Calculated properties

| compound | symmetry | system | theory | result |
|---|---|---|---|---|
| orthorhombic AlLa3Mg | Cmcm | - | PET-OMat-S (machine-learned potential) | average volume per atom 31.0 Å³ per atom |
| tetragonal Ga4Ir5Ru(101) slab | P4/mmm | 11.2 Å film | vdW-DF-cx | work function 4.51 eV |